Computed values

Within r2SCAN with half a core hole, an O atom (of a hydroxyl; neighbours Zn at 2.17 Å (which has 5 O), In at 2.19 Å (5 O), In at 2.34 Å (6 O); H at 0.969 Å; 0.97 Å from the defect) at interstitial H (charge +1; as a hydroxyl; nearest metals Zn at 2.5 Å, In at 2.6 Å, In at 2.6 Å, In at 3.0 Å and Zn at 3.2 Å) in amorphous In-Zn-O with In:Zn = 5:1 (broadening width 1 eV, energies corrected to reproduce the experimental peak in ZnO) (remark: not checked against measurements; a learned potential made the glass) is found to have a peak absorption cross section at the oxygen K edge (1st peak out of 2) of 1.14 Mb and an oxygen K-edge photoabsorption cross section at peak 2 of 2 of 1.17 Mb.
The V_P–B complex in molybdenum phosphide (MoP) (space group P-6m2, No. 187) (B in 6-fold Mo coordination) was studied in DFT (r2SCAN), where its Bader charge on B equals -0.72 e and its V_Bader(B) equals 11.0 Å^3.
the reaction H2* → 2 H* on Al-terminated Al3Ta(110) precovered with 21.5 H per nm² (1.4 nm² cell) was studied in harmonic transition-state theory on rev-vdW-DF2 (remark: this method missed its lab check on clean surfaces' barriers; the layer rearranges into a higher form than its reference, and a lower one may exist; the barrier may be too high, as the path starts above the reactants' lowest state; the layer is metastable; the products may have a lower form, or attract), where its log10 of the reverse rate coefficient in s⁻¹ per surface site at 300 °C, for unit coverages of the reacting species equals 7.6.
gaseous WCl4(OtBu) (name: (tert-butoxo)tetrachlorotungsten) was studied in ωB97M-V//ωB97X-D3(BJ) (remark: not checked against measurements), where its adiabatic EA equals 2.79 eV.
The band of the rock of CH3 bonded to C (mixed with the antisymmetric N-C stretch of CH bonded to two C and N; the highest in wavenumber of 5 such; 2 modes per cell) at the reacting site after the step SiH3(NiPr2) → SiH3* + NiPr2* on pristine Ru(0001) (supercell cross-section 1.0 nm²) was studied in rev-vdW-DF2 (remark: not checked against measurements; the product may have lower forms), where its infrared intensity per cell for polarization perpendicular to the surface equals 1.2 km/mol.
One He atom in amorphous SnO2 (at one cell's bottleneck, in a ring of 5 Sn and 5 O atoms, centred 1.44 Å from the nearest atom of the undisturbed glass, closest contact He to O 1.98 Å) was studied in transition-state theory on r2SCAN+rVV10 (remark: not checked against measurements; a learned potential made the glass; uncertain by an order of magnitude or more; a real film may be far more permeable), where its log10 of that cell's dilute-gas permeability in mol/(m s Pa) at 25 °C equals -42.3, its log10 of that cell's dilute-gas permeability in mol/(m s Pa) at 200 °C equals -31.5 and its log10 of that cell's dilute-gas permeability in mol/(m s Pa) at 400 °C equals -26.1.
Within DFT (r2SCAN), scandium trialuminide (Al3Sc) (space group Pm-3m, No. 221) (L1_2 structure, uniaxial compression along [111], all other stress components relaxed) is found to have a dilatation ΔV/V0 at an applied compressive strain of 0.8% of -0.6 %, a dilatation ΔV/V0 at an applied compressive strain of 2% of -1.4 %, a dilatation ΔV/V0 at an applied compressive strain of 4% of -2.6 %, a dilatation ΔV/V0 at an applied compressive strain of 6% of -3.6 %, a dilatation ΔV/V0 at an applied compressive strain of 8% of -4.5 % and a dilatation ΔV/V0 at an applied compressive strain of 10% of -5.5 %.
A surface Hf atom (bonded to 6 O, and to N of the adsorbate; 2.9 Å below the adsorbate-free surface's top heavy atom) beside intact adsorbed Mo(NMe2)4 on a-HfO2 with OH coverage of 6.7 nm⁻² (adsorption density 0.84 nm⁻²) was studied in HSE06 ΔSCF on r2SCAN+rVV10 geometries (remark: its lab check passed, but had no case like this; one small patch, and a learned potential made the glass; a lower magnetic state wasn't used; its calibration, in a metal, may not carry over; at best metastable, as a reacted form is lower; less sure, as electrons probably drifted into a level that the hole pulls down; less sure for a transition metal in a compound), where its Hf 4f7/2 BE (vs. E_vac of the adsorbate-free surface, one-point calibration to experiment) equals 20.94 eV.
Within DFT (r2SCAN), V_In–2H complex near the interface of a-HfO2 on a-In2O3 (in the amorphous In2O3, 3.0 Å away from interface 1) (remark: one site in one model; a metastable level in HSE06; the glass itself may hold the carrier; includes a wider rearrangement of the stack; a broken-symmetry spin state; the same calculation in HSE06 missed its lab check) is found to have a thermodynamic transition level ε(+5/+4) relative to the valence band maximum of amorphous In2O3 of 0.28 eV.
Mg/Si co-substituted wurtzite AlN with cation-site fractions of 8.33% Mg and 8.33% Si ((0001) thin film, 0% epitaxial strain, one Al40Mg4Si4N48 SQS supercell, lowest unconstrained path found for ferroelectric switching of 48 f.u.) was studied in DFT (PBEsol) (remark: not checked against measurements), where its polarization switching barrier equals 81.2 meV per formula unit.
an Al vacancy near the interface of Si3N4 deposited on the polar faces of Al0.25Ga0.75N (3.9 Å deep in Al0.25Ga0.75N from interface 2, the N-polar (000-1) face of Al0.25Ga0.75N in contact with Si3N4, 4-fold N coordinated) was studied in hybrid DFT (HSE06) (remark: one site in one model; this method missed its lab check), where its trap energy ET − EV for the +1/0 transition, with respect to the Al0.25Ga0.75N valence band equals 1.07 eV, its (+1/0) charge transition level below the CBM of Al0.25Ga0.75N equals 2.65 eV, its thermodynamic transition level ε(+1/0) relative to the valence band maximum of amorphous Si3N4 equals 0.64 eV, its trap depth below the conduction band of amorphous Si3N4, +1/0 transition equals 3.80 eV, its trap energy ET − EV for the 0/-1 transition, with respect to the Al0.25Ga0.75N valence band equals 1.58 eV and its (0/-1) charge transition level below the CBM of Al0.25Ga0.75N equals 2.14 eV.
Within r2SCAN ΔSCF, a Zn atom (neighbours O at 1.87, 1.98, 1.99 and 2.22 Å; nearest metal Zn at 2.72 Å; 3.55 Å from the defect) at interstitial H (charge +1; as a hydroxyl; nearest metals Zn at 2.4 Å, Zn at 2.5 Å, Zn at 2.6 Å, Zn at 3.2 Å and Zn at 3.2 Å) in amorphous Ga-Zn-O with Ga:Zn = 1:2 (remark: not checked against measurements; a learned potential made the glass; without the cell's charged background, about 0.2 eV higher per unit of positive charge) is found to have an EB(Zn 2p) − ⟨EB(Zn 2p, defect-free film)⟩ of 0.60 eV.
A defect pair of La incorporated on the Al sublattice and Si incorporated on the Al sublattice in corundum (aluminium oxide) (charge 0, spin 1/2, about C1 symmetry, nucleus: O with 1 Si at 1.72 Å and 3 Al at 1.92 to 2.09 Å, 1.72 Å from the atom with the most spin) was studied in hybrid DFT (HSE06) (remark: this charge is never the stable one; the sign means little, as η is near 1), where its ¹⁷O quadrupolar coupling constant CQ equals 3.07 MHz and its EFG asymmetry parameter η equals 0.98.
Within ωB97X-D3(BJ), the activated complex in the gas-phase protolytic reaction between BBr2Cl and HCl that yields BBrCl2 and HBr (singlet-state reaction) is found to have a bond-forming H···Br distance of 1.69 Å and a MBO of the forming H–Br bond of 0.48.
Within DD-RSH-CAM, the C interstitial in alpha-beryllia (remark: a lower state may be missing; this method missed its lab check on levels) is found to have a 0–0 transition energy for electron capture starting from charge state +1 of 6.22 eV, a structural relaxation energy after a defect of charge +1 captures an electron of 1.55 eV, a mean phonon energy of the q → q − 1 electron-capture transition with q = +1 of 157 meV, a Huang–Rhys factor (lower bound) for electron capture in the +1 charge state of 9.9, a classical activation energy for non-radiative electron capture by a centre of charge +1 of 3.53 eV and a vertical emission energy for radiative electron capture by the +1 state of 4.68 eV.
Within DFT (r2SCAN), scandium and vanadium co-doped HfO2, monoclinic P21/c polymorph, 9.38% and 9.38% of cation sites respectively (relaxed lattice parameters and positions (zero stress), one Hf26Sc3V3O64 SQS, no configurational averaging) (remark: not checked against measurements) is found to have an energy referenced to the polar Pca21 structure of -46.9 meV per formula unit.